[r2SCAN+D4] AgTlO₂ (R-3m, no. 166), (11-20) surface plane, t_film = 8.6 Å: conduction band minimum below the vacuum level = 5.13 eV
[PBEsol] Zn₆Sb₃AsO₁₂ (Pc, no. 7): bulk modulus B_0 = 19 GPa